Crystal, Symmetry, Case, Theory, Remark, Result, measured
InCuTe2, "I-42d, No. 122", "Mo_In center, on 1 of 8 sublattice sites", r2SCAN+rVV10, -, net spin magnetic moment per cell 1 μB; maximum atom-resolved spin moment 0.867 μB, -
Sn3CuSr3, "P-1, No. 2", "Ca_Sr center (14-fold site), on 1 of 12 sublattice sites", DFT-r2SCAN, -, density of electronic states g(E) within roughly 0.4 eV on either side of the Fermi level 0.310 states/eV per atom, -
orthorhombic Cu2GeSe3, -, "Sn_Se center (next to 2 Cu and 2 Ge), on 1 of 15 sublattice sites", DFT-PBEsol, doubtful: it relaxed to a cell whose proportions differ from the given one's by over 8%, energy of substitution 0.84 eV, -
Sn2Se3, "R-3c, No. 167", "(10-11) surface plane, 8.7 Å thick film", DFT-PBEsol, -, work function Φ 5.14 eV, -
Hg2MgS3, "Imm2, No. 44", "(010) surface plane, 6.1 Å thick film", DFT-PBEsol, -, electron affinity (EA) 4.42 eV, -
Ca2Cu3, -, "(10-10) film, about 11 Å thick, with Li for the outermost Ca", HISS, -, work function Φ 3.44 eV, -
ThCr2Si2-type BaRh2As2, I4/mmm, "(101) surface, 11.5 Å film", DFT-r2SCAN, -, specific surface energy 0.84 J/m^2, -
In6KCs3, "I-4m2, No. 119", -, PET-OMat-S (machine-learned potential), -, formation energy from the elements -0.14 eV atom⁻¹, -
NiCsI3, "P6_3/mmc, No. 194", "(10-10) surface plane, 6.8 Å thick film", HSEsol, not the ground state, electron affinity (EA) 3.10 eV, -
Ga6AlP7, I-4m2, "In substituting for Ga (site 1 of 3), 8.33% In", DFT-r2SCAN, -, lattice constant a 3.879 angstrom; c 38.38 angstrom; average bond length at the dopant site (4 nearest neighbors) 2.505 angstrom; atomic volume change ΔΩ/Ω0 1.744 %, -
Sc4SbTe3, "C2/m, No. 12", "I_Te center (site 1 of 2), on 1 of 18 sublattice sites", r2SCAN+D3(BJ)+SOC, doubtful: it includes the strain energy of another functional's geometry, energy of substitution 1.03 eV, -
Mo2TaC, "P6_3/mmc, No. 194", "(11-20) surface plane, 7.5 Å thick film", DFT-HSE06, doubtful: it includes the strain energy of another functional's geometry, specific surface energy 3.03 J/m^2, -
Al2PAs, "R-3m, No. 166", "neutral As_Al center (next to 6 As), supercell size: 32 atoms, reference: pure elements", DFT-HSE06, doubtful: it includes the strain energy of another functional's geometry, formation energy E_f 1.01 eV, -
Sn2CdI6, "C2/m, No. 12", "neutral V_I center (next to 2 Cd and 1 Sn), supercell size: 27 atoms, reference: pure elements", rVV10, doubtful, formation energy E_f 2.78 eV, -
AgZn2InTe4, I-42m, "Pb substituting for In, 1 in 4", DD-RSH-CAM, -, maximum atom-resolved spin moment 0.137 μB, -
Y8Ge5Te, "I-4, No. 82", "neutral Y_Ge center (site 1 of 2), supercell size: 28 atoms, reference: pure elements", DFT-r2SCAN, -, formation energy E_f 4.88 eV, -
Au2RhBa5, "Pbam, No. 55", -, PET-OMAD-S (machine-learned potential), -, compression modulus 23 GPa, -
CaBa7, "Fm-3m, No. 225", "Li_Ca center, on 1 of 4 sublattice sites", HISS, -, density of electronic states g(E) within roughly 0.4 eV on either side of the Fermi level 1.365 states/eV per atom, -
Bi3Sr2, "Pnna, No. 52", "neutral V_Bi center (10-fold site), supercell of 40 atoms", DFT-HSE06, -, density of electronic states g(E) within roughly 0.4 eV on either side of the Fermi level 0.283 states/eV per atom, -
SiTe, "R-3m, No. 166", "sheet, 1L nanosheet", HISS, -, calculated bandgap 0.00 eV, "bulk SiTe (amorphous): optical gap 1.24 eV (mobility edge to mobility edge transition, pump-probe reflectivity)"
Zn2Ca3As4, "C2/m, No. 12", "(010) surface plane, 4.1 Å thick film", DFT-r2SCAN, -, electron affinity (EA) 2.85 eV, -
Pt4NbTa3Si4, "Pm, No. 6", -, PET-OMat-S (machine-learned potential), -, compression modulus 218 GPa, -
BiGaPt5, "P4/mmm, No. 123", -, DFT-HSE06, -, density of electronic states g(E) within roughly 0.4 eV on either side of the Fermi level 0.221 states/eV per atom, -
KRb2At3, "P-3m1, No. 164", "neutral V_At center (next to 3 K and 3 Rb), supercell of 24 atoms", AM05, "doubtful: the moment doesn't fit the electron count, so bands are partly filled on this k-mesh", net spin magnetic moment per cell 0.889 μB; maximum atom-resolved spin moment 0.007 μB, -